Computed values

Mg₃FCl₅ in P3m1, neutral Cl self-interstitial, 36-atom supercell by PBE+D3(BJ) -> net μ_spin per cell 1 μB, largest atomic spin magnetic moment 0.411 μB